| compound | space group | system | functional | remark | result |
|---|---|---|---|---|---|
| second transition state in the aqueous cleavage of the Ge-Ge bond of GeH(OH)2-GeH3 (a cluster model of germanium) by HF2⁻ with NH4⁺ | - | 3 further explicit waters, etchant at 1 mol/L, its parts already together, associative path; at this point: Ge-Ge breaks | ωB97M-V/SMD//B3LYP-D4 | - | Ge-Ge Wiberg bond order (bond to the leaving group) 0.14; intrinsic atomic orbital charge on the central Ge 1.50 e; intrinsic atomic orbital charge on the leaving Ge -0.36 e |
| bottom Mo(110) / wurtzite Al$_{0.67}$Sc$_{0.33}$N (0001) / top W(110) capacitor at short circuit | - | 8 cation planes thick, ordered alloy with zigzag chains of the rarer cation, bcc Mo and bcc W strained to fit the film, abrupt single-domain model, polarized away from the top interface | TASK on r2SCAN+rVV10 geometries | not checked against measurements | out-of-plane electric field in the film (negative if it opposes the polarization) 2.7 MV/cm |
| amorphous oxide of In and Zn in the atomic ratio 1:1 | - | 12 non-hydroxyl O atoms (those within 4 Å of the defect) at interstitial H (charge +1; as a hydroxyl; nearest metals Zn at 2.5 Å, Zn at 2.5 Å, In at 2.7 Å, In at 3.0 Å and In at 3.0 Å) | r2SCAN meta-GGA | not checked against measurements; a learned potential made the glass; without the cell's charged background, about 0.2 eV higher per unit of positive charge | mean initial-state O 1s binding-energy shift (relative to the same atoms without the defect) 0.04 eV |
| interstitial O near the interfaces of Hf$_{0.5}$Zr$_{0.5}$O$_{2}$ on an interfacial SiO$_{2}$ layer on Si(001) | - | 1.5 Å into the amorphous SiO2 from interface 3, the second interface of SiO2 with Hf0.5Zr0.5O2, bonded to 1 O + 1 Si at charge 0, bonded to 2 Si at charge -2, Fermi level at the VBM of Si, against O2 molecules | HISS | one site in one model; not checked against measurements | formation energy (charge 0) 0.97 eV |
| Ir | Fm-3m | randomly placed Re atoms on Ir sites, 2.9 per 100 lattice sites | DFT (PBEsol) | - | density 22.6 g/cm³; volume change from the perfect crystal with as many sites (uncertain by 0.5 points or more) 0.1 % |
| cation–anion codoped Pca2₁ HfO$_{2}$ (Al on 3.12% of cation sites, H on 1.56% of anion sites) | - | stress-free, one quasi-random Hf31AlO63H cell, single domain, axis 1 the long one and 3 along the polarization as counted from fluorite | DFT (PBEsol) | not checked against measurements | elastic constant C44 90 GPa; elastic constant C55 87 GPa; elastic constant C66 129 GPa |
| bare InAs(110) | - | band of the C-H stretch of CH3 bonded to N (the higher in wavenumber of 2 such; 2 modes per cell) at the reacting site after the step SiMe3(NMe2) → SiMe3* + NMe2*, 1.6 nm² cell | rev-vdW-DF2 | the product may have lower forms | harmonic wavenumber (intensity-weighted mean) 2851 cm-1 |
| bare p(2×2) reconstruction of Ge(100), dimers buckled | - | reaction ZrCp(NMe2)3 → Zr(C5H5)(NMe2)2* + NMe2* (dissociative adsorption), 1.28 nm² cell | rev-vdW-DF2//r2SCAN+rVV10 | not checked against measurements | reaction energy (from the separated reactants to the product) -1.60 eV; reaction energy (from the separated reactants to the product, at the best site found) -2.15 eV |